Calculated properties

Crystal	Space group	System	Method	Remark	Highest optical phonon frequency at Γ [cm^-1]
BaCdOSe	P6₃mc	(0001) biaxial strain, ε∥ = +1.5%, ε⊥ = 0	r2SCAN+D4	without LO-TO splitting	505
Pb₂SnS₂Te	P3m1	-	PET-MAD-S 1.6 (machine-learned potential)	without LO-TO splitting	216
In₅AlP₄Sb₂	P3m1	[11̄00] axis strained uniaxially by -0.75%	GAM	without LO-TO splitting	410
SbFeO3	Pm	-	r2SCAN meta-GGA	not the ground state; without LO-TO splitting	656
ScAlN₂	P4/nmm	external pressure of 1.5 GPa	GGA-PBEsol	without LO-TO splitting	779
Ta2CSi	Pmc21	-	PET-MAD-S 1.6 (machine-learned potential)	without LO-TO splitting	620
Ag₂SiSe₃	P2₁/c	[010] axis strained uniaxially by -2.4%	HSE06 hybrid DFT	without LO-TO splitting	472
InAl₄P₄As	R3m	-	PET-MAD-S 1.6+D3(BJ) (machine-learned potential)	without LO-TO splitting	479
TiW2Sb	P42/mmc	-	SevenNet-0 (machine-learned potential)	without LO-TO splitting	325
Au₄Si	I4̄2m	-	HSE06 hybrid DFT	without LO-TO splitting	318
Ta₂Se	P4/nmm	[110] axis strained uniaxially by -0.8%	r2SCAN+D3(BJ)	without LO-TO splitting	218
ZrCu₂Ga	P6₃/mmc	-	GGA-PBEsol	without LO-TO splitting	231
CdZn₃STe₃	R3m	-	r2SCAN+D3(BJ)-ATM	without LO-TO splitting	262
RbLiZnS2	C2/c	+4.5% biaxial strain in the (100) plane, other dimensions held	GGA-PBEsol	without LO-TO splitting	319
δ-tungsten mononitride	P6̄m2	under +5.4% shear between [11̄00] and [112̄0]	PET-OMat-S (machine-learned potential)	without LO-TO splitting	404
Ga₃AlPAs₃	R3m	-2.4% biaxial strain parallel to (112̄0)	HSE06 hybrid DFT	without LO-TO splitting	405
YZr₂N₃	P3̄m1	-	vdW-DF2	without LO-TO splitting	440
Mg₂HgPb	Fm3̄m	-	vdW-DF2	without LO-TO splitting	108
SnZnSe₂	R3m	external pressure of 4 GPa	rVV10	without LO-TO splitting	239
CrB-type yttrium monosilicide	Cmcm	-	SevenNet-0 (machine-learned potential)	without LO-TO splitting	290
ReRh₂	Immm	-	MACE-MPA-0 (machine-learned potential)	without LO-TO splitting	192
SrSWO₆	P3	-	HSE06 hybrid DFT	without LO-TO splitting	1039
VPdGeSi	Pmn2₁	at the lattice parameters of HfPdGeSi	PET-OMat-S (machine-learned potential)	without LO-TO splitting	286
LaScZn₄	P6/mmm	-	GGA-PBEsol	without LO-TO splitting	212
InAl2N3	P-3m1	+1% uniaxial strain along [1-100]	r2SCAN meta-GGA	without LO-TO splitting	725
Ba3GeO5	P-43m	-	r2SCAN meta-GGA	without LO-TO splitting	746
La2ZnPtO6	R-3	-	MACE-MPA-0 (machine-learned potential)	without LO-TO splitting	591
Pt₂B	P6₃/mmc	under +2.25% shear between [0001] and [112̄0]	GGA-PBEsol	without LO-TO splitting	549
MgZn₃Se₃Te	Pmm2	-	PET-OMAD-S (machine-learned potential)	without LO-TO splitting	309
cubic perovskite calcium stannate	Pm3̄m	-	DFT-LDA	without LO-TO splitting	776
Pb₂SiGe₃	Cm	external pressure of 4 GPa	r2SCAN meta-GGA	without LO-TO splitting	399
CuIn₂AsTe₂	I4̄m2	-	BEEF-vdW	without LO-TO splitting	193